DFT results

When the Mo vacancy on Si-terminated C11b MoSi2(112) (top atoms shifted to the lowest form found in the cut's own cell) is calculated with RPBE + transition-state theory with r2SCAN vibrations (remark: the same calculation in r2SCAN missed its lab check on pure metals' adatoms; its lowest form is Si vacancy plus Mo vacancy plus Si adatom; a lower path may exist; a lower form of the defect may exist; may depend on the cell's size; this form of the face wouldn't be stable in equilibrium; may not be converged with the cell's size), the lg(δD) for surface mass transport, δD in cm³/s, T = 100 °C, across [11-1], stoichiometric crystal is -76.5, the lg(δD) for surface mass transport, δD in cm³/s, T = 300 °C, across [11-1], stoichiometric crystal is -52.3 and the lg(δD) for surface mass transport, δD in cm³/s, T = 400 °C, across [11-1], stoichiometric crystal is -45.6.